formula	functional	remark	ΔE_seg (reference: same defect in bulk CoSi2, negative = segregation favored) [eV]
diffusion of the interstitial B along the Σ11 (113)[1-10] symmetric tilt grain boundary in fluorite CoSi2	GGA-PBEsol	not checked against measurements; the defect's lowest form includes an antisite, and might come apart; some host atoms leave their sites in the lowest form	0.03